With RPBE//r2SCAN+rVV10, we obtain for the reaction O-SiH2I* + OH → O-SiHI* + H2O (hydrogen abstraction by a radical; following O-H* + SiH2I2 → O-SiH2I* + HI; the grafted Si is bonded to one O of the surface) on α-cristobalite SiO2(101) with 4.9 single silanols per nm² (1.63 nm² cell) (remark: not checked against measurements) an E(separated products) − E(separated reactants) of -1.49 eV, an energy of reaction ΔEr at the most favourable site studied (reactants and products both separated) of -1.51 eV, an E(adsorbed products before desorption) − E(separated reactants) of -1.70 eV and an E_des of the gas-phase product of 0.22 eV.

With r2SCAN+rVV10, we obtain for P21/c Hf0.5Zr0.5O2 with 12.5% of the cations replaced by La and 6.25% by Mo (fully relaxed Hf13Zr13La4Mo2O64 supercell, one special quasi-random structure) (remark: not checked against measurements; the monoclinic phase is strongly distorted) an E − E_Pca2_1 of -17.3 meV per formula unit.

Calculations on a C atom (in C11H19O2Ti; bonded to 3 H and C; 4.4 Å above the adsorbate-free surface's top heavy atom; one of 3 alike) of the adsorbed product of the step O-Ti(C5Me5)(OMe)2* + H2O → O-Ti(C5Me5)(OH)(OMe)* + MeOH (earlier: Ti(C5Me5)(OMe)3 binds at O-H and loses OMe as MeOH) on OH-terminated anatase TiO2(001) (4.7 terminal OH nm⁻²) (coverage 0.78 × 10¹⁴ cm⁻²) with PBEsol ΔSCF on r2SCAN+rVV10 geometries (remark: not checked against measurements; the real surface's full reconstruction is left out; the product may have lower forms) yield a core-level C 1s binding-energy shift (relative to C bonded to 3 H and C in gaseous Ti(C5Me5)(OMe)3) of 0.84 eV.

Calculations on a wurtzite Al0.67Sc0.33N(0001) thin-film capacitor with its top and bottom Mo(110) electrodes shorted together (8 cation planes thick, ordered alloy with zigzag chains of the rarer cation, bcc Mo strained to fit the film, single domain, with Si in place of all the outermost cations at its top interface, polarized away from the top interface) with r2SCAN+rVV10 (remark: not checked against measurements; an interface reacted) yield an electron barrier shift ΔΦe at the upper interface (nonstoichiometric minus stoichiometric) of -0.23 eV.